HSE gives n-type carriers in hexagonal praseodymium hydroxide a Seebeck coefficient at 900 K (doping 1e+18 per cm³) of -567 μV/K, a Seebeck coefficient at 900 K (doping 1e+19 per cm³) of -370 μV/K, a Seebeck coefficient at 900 K (doping 1e+20 per cm³) of -184 μV/K and a Seebeck coefficient at 900 K (doping 1e+21 per cm³) of -52 μV/K.

r2SCAN+rVV10 gives Rb3Sc2Cl9 in #167 (calculated at 300 K) a lattice thermal conductivity of 0.51 W/(m K), an isotopically pure lattice thermal conductivity of 0.51 W/(m K), a lattice thermal conductivity in 100 nm grains of 0.48 W/(m K), a lattice thermal diffusivity of 0.35 mm²/s, an isochoric heat capacity of 1.44 MJ/(m³ K) and a heat capacity weighted anharmonic linewidth percent of frequency of 7.4.

r²SCAN predicts that In2SnO5 in #63 (calculated at 600 K) has a frequency below which heat is carried in 100 nm grains (50%) of 75 cm-1 and a frequency below which heat is carried in 100 nm grains (90%) of 243 cm-1.

r2SCAN+rVV10 gives K2NaAlAs2 in #72 a formation energy of -0.73 eV/atom.

r2SCAN+rVV10 predicts that Ba2MnZrSe5 in Cmc21 (at 600 K) has a median speed (heat carriers along the best direction) of 1.4 km/s and a median lifetime (heat carriers along the best direction) of 3.6 ps.

r2SCAN+U predicts that Bi2NiMnO6 in P21/c (remark: has imaginary modes) has a most imaginary phonon frequency of -50 cm-1 and a highest phonon frequency of 623 cm-1.

r²SCAN gives La2ZnZrO6 in #148 (remark: has imaginary modes) an electronic permittivity of 4.69, a refractive index of 2.17, a birefringence of 0.117, a reflectance below the gap of 0.136, an electronic polarisability of 17.5 Å³ per formula unit and a highest polar longitudinal frequency of 651 cm-1.

r²SCAN gives BaRu2O6 in #162 a highest phonon frequency of 654 cm-1, a mean phonon frequency of 351 cm-1, a Debye temperature of the mean phonon frequency of 673 K, a widest phonon gap of 59 cm-1, a zero point energy of 65.3 meV/atom and an isochoric specific heat at 298 K of 0.394 J/(g K).

r²SCAN predicts that CaRuO3 (calcium ruthenium trioxide) in #62 (calculated at 300 K) has a median free path (heat carriers) of 33 nm, a median speed (heat carriers) of 3.6 km/s and a median lifetime (heat carriers) of 8.4 ps.

r²SCAN gives SrAl2As2O7 in R32 a volume of 15.4 Å³/atom.

r²SCAN predicts that L-Mg2NF has a highest polar longitudinal frequency of 699 cm-1.

r²SCAN predicts that InPO4·H2O in #2 (remark: without LO-TO splitting) has a highest zone-center phonon frequency of 3390 cm-1.

HSE06 + spin-orbit coupling predicts that holes in CsCl-type CsAu in Pm-3m has a Seebeck coefficient at 600 K (doping 1e+18 per cm³) of 364 μV/K, a Seebeck coefficient at 600 K (doping 1e+19 per cm³) of 180 μV/K and a Seebeck coefficient at 600 K (doping 1e+20 per cm³) of 60 μV/K.

r2SCAN + spin-orbit coupling predicts that p-type conduction in RbZn(HSeO3)2Cl in #13 (remark: The holes are so heavy that they may hop rather than move in bands, which the calculation assumes) has a Seebeck coefficient at 900 K (doping 1e+18 per cm³) of 826 μV/K, a Seebeck coefficient at 900 K (doping 1e+19 per cm³) of 628 μV/K, a Seebeck coefficient at 900 K (doping 1e+20 per cm³) of 429 μV/K and a Seebeck coefficient at 900 K (doping 1e+21 per cm³) of 230 μV/K.

HSE06 + spin-orbit coupling gives p-type conduction in Na2ZrSe3 in #12 a Seebeck coefficient at 900 K (doping 1e+18 per cm³) of 661 μV/K, a Seebeck coefficient at 900 K (doping 1e+19 per cm³) of 464 μV/K, a Seebeck coefficient at 900 K (doping 1e+20 per cm³) of 274 μV/K and a Seebeck coefficient at 900 K (doping 1e+21 per cm³) of 126 μV/K.

r²SCAN gives CaNiGe in #129 a superconducting gap of 0.17 meV, a gap spread of 74 %, a London penetration depth of 57 nm, a coherence length of 360 nm, a Sommerfeld coefficient with phonon enhancement of 7.7 mJ/(K² mol of formula units) and a states of both spins at Fermi level of 0.72 per eV per atom.

r2SCAN+rVV10 and r2SCAN predicts that WMoTe3Se in #156 (remark: signs depend on the cell's orientation) has a piezoelectric strain coefficient (d15) of 0.0 pC/N, a piezoelectric strain coefficient (d22) of 0.2 pC/N, a piezoelectric strain coefficient (d31) of 0.0 pC/N and a piezoelectric strain coefficient (d33) of 0.1 pC/N.

HSE06 + spin-orbit coupling gives electrons in LaPdSbO6 in P-31c a Seebeck coefficient at 600 K (doping 1e+18 per cm³) of -776 μV/K, a Seebeck coefficient at 600 K (doping 1e+19 per cm³) of -578 μV/K, a Seebeck coefficient at 600 K (doping 1e+20 per cm³) of -379 μV/K and a Seebeck coefficient at 600 K (doping 1e+21 per cm³) of -180 μV/K.

r²SCAN predicts that SbBO4 in I41/amd has a vibrational free energy (50 K) of 99 meV/atom, a vibrational free energy (100 K) of 99 meV/atom, a vibrational free energy (200 K) of 94 meV/atom, a vibrational free energy (298 K) of 85 meV/atom, a vibrational free energy (600 K) of 26 meV/atom and a vibrational free energy (1000 K) of -103 meV/atom.

r2SCAN+rVV10 and r2SCAN predicts that C2H6N4O4PRb in #43 has a largest shear thickness coupling k2 of 1.1 %, a largest clamped film e31f of 0.06 C/m² and a largest harvesting figure of 0.09 GPa.

r2SCAN and r2SCAN+rVV10 predicts that Ag2HgSiTeS3 in #8 has a refractive indices for light polarised (at θ = 4° from z and φ = 180° from x) of 2.734, a refractive indices for light polarised (along b) of 2.737 and a refractive indices for light polarised (at θ = 86° from z and φ = 0° from x) of 2.918.

HSE06 + spin-orbit coupling gives electrons in NaZnZr2F11 in C2/m (remark: The electrons are so heavy that they may hop rather than move in bands, which the calculation assumes) a highest power factor over relaxation time (300 K) of 17 ×10¹⁰ W/(m K² s), a highest power factor over relaxation time (600 K) of 17 ×10¹⁰ W/(m K² s) and a highest power factor over relaxation time (900 K) of 14 ×10¹⁰ W/(m K² s).

r2SCAN+U and HSE06 gives BaMn(AsO4)2 in C2/m an electronic permittivity of 3.66, an ionic permittivity of 7.64, a refractive index of 1.91, a birefringence of 0.115, a reflectance below the gap of 0.098 and an electronic polarisability of 18.8 Å³ per formula unit.

HSE gives Ga7S10 in R32 an electronic permittivity of 5.04, a refractive index of 2.24, a birefringence of 0.094, a reflectance below the gap of 0.147 and an electronic polarisability of 52.7 Å³ per formula unit.